Computed values

HSE06 gives In2Al2PAs3 [P3m1] (remark: doubtful: it includes the strain energy of another functional's geometry) an E_f of -0.5 eV per atom.
r²SCAN predicts that Zn3STeSe [Cc] has an orientationally averaged effective hole mass (harmonic average) of 0.336 m_e, a max. Γ phonon freq. (computed cell) of 295.2 1/cm and an alloy formation enthalpy from the Cc parent compounds Zn3SSe2 and Zn3STe2 of 9.047 meV atom⁻¹.